ZnMgSe2 [Cm] (Pm order) was studied in r2SCAN0 (remark: doubtful: it includes the strain energy of another functional's geometry), where its relative energy vs. Pmc21 ordering equals 5.739 meV/atom.
Ti2PtSiGe [Immm] was studied in HSE (remark: doubtful: it includes the strain energy of another functional's geometry), where its relative energy vs. Pmc21 ordering equals -3.948 meV/atom.